DFT results

1. AlIn₃Sb₂Bi₂ [Fmm2]: LDA (remark: doubtful: it includes the strain energy of another functional's geometry) energy relative to the composition-weighted average of In₂SbBi and Al₂SbBi in their P-4m2 forms 2.741 meV per atom